compound & symmetry & case & method & remark & result \\
\hline
magnesium zinc sulfide MgZnS2 & P3m1 & (11-20) surface, 7.8 Å thick & PBEsol+D3 & - & E_vac − E_CBM 3.40 eV \\
CrBr2 & P42/mnm & (001) surface, 3.7 Å film & HSE06 & - & ionization potential 6.75 eV \\
Zr3RhGa5 & P-62m & (10-10) surface, 17.2 Å film & HISS & - & computed E_gap 0.00 eV \\
La2Pd2Au3 & C2/m & (001) surface, 13.4 Å film & r2SCAN & - & vacuum work function 4.40 eV \\
monoclinic NiTi & - & (0 0 1) surface, 13.9 Å thick & WC & - & density of electronic states g(E) within roughly 0.2 eV on either side of the Fermi level 0.797 states/eV per atom \\
intermetallic VCu2 & P6/mmm & - & optB86b-vdW & doubtful: it includes the strain energy of another functional's geometry & formation enthalpy 0.08 eV per atom \\
Y4As3Sb & Cmmm & Se substitutional on As (site 1 of 2), 1 of 12 replaced & r2SCAN & - & density of electronic states g(E) within roughly 0.4 eV on either side of the Fermi level 0.119 states/eV per atom \\
In6PSb5 & C2 & - & SevenNet-0+D3(BJ) (machine-learned potential) & - & volume 33.3 Å3/atom \\
Ba2HgAsSb & P2_1/m & (0 1 0) surface, 9.4 Å thick & optB88-vdW & doubtful: it includes the strain energy of another functional's geometry & γ_surf 0.67 J/m^2 \\
Cd3Hg2S4Te & Imm2 & neutral antisite Te on the Hg sublattice (next to 4 S), pure-element reservoirs, 30-atom supercell & SevenNet-l3i5 (machine-learned potential) & - & ΔEf 1.29 eV \\
Zr6IrBi2 & P-62m & - & TM & - & density of electronic states g(E) within roughly 0.4 eV on either side of the Fermi level 0.797 states/eV per atom \\
MnFe3Co2SnSi & P-4m2 & - & PBEsol & - & lattice parameter a 4.008 Å; unit-cell parameter c 5.803 Å; calculated density 8.679 g cm⁻³; ⟨dNN⟩ 2.440 Å; average distance from Mn to its 8 nearest neighbors 2.407 Å; average distance from Fe to its 8 nearest neighbors 2.499 Å \\
Ga7As6Sb & Cm & neutral Ga monovacancy (site 2 of 7), supercell of 42 atoms & r2SCAN & - & average outward movement of the atoms coordinating the defect site -0.195 Å; maximum displacement of a host atom from its unrelaxed position 0.263 Å \\
neodymium thallium sulfide NdTlS2 & R-3m & (11-20) surface, 4.1 Å thick & HSE06 & - & largest local spin magnetic moment μ_spin 2.852 μB \\
nickel germanide Ni5Ge & - & (100) film, ~11 Å thick, outermost Ni replaced by Pt & LDA & doubtful & vacuum work function 5.42 eV \\
BaBiSe3 & P-1 & Br substituting for Se (5-fold site), 1 in 18 & r2SCAN & doubtful & substitutional energy -0.37 eV \\